DFT results

WC gives hexagonal La-Pt-Zn compound LaPtZn (P-6m2, hexagonal) a heat of formation of -0.83 eV per atom.
PBEsol gives tetragonal ZrTiSi (zirconium titanium silicide) (I4/mmm, tetragonal) a heat of formation of -0.83 eV per atom.
MACE-MPA-0+D3(BJ) (machine-learned potential) gives rhombohedral Cd4BeTe5 (cadmium beryllium telluride) (R3m, rhombohedral) a heat of formation of -0.28 eV per atom.
PBEsol predicts that CdV2O6 (Amm2) has a heat of formation of -2.05 eV per atom.